{"compound": "Cu4SnTe4", "space_group": "I-42m, #121", "method": "PBEsol", "N(E) within ~0.2 eV of EF [states/eV per atom]": 0.411, "arithmetic mean of the Voigt and Reuss shear moduli [GPa]": 16.10, "modulus of elasticity (Hill average) [GPa]": 44.06, "c11 [GPa]": 64.03, "c12 [GPa]": 46.52, "c13 [GPa]": 50.34}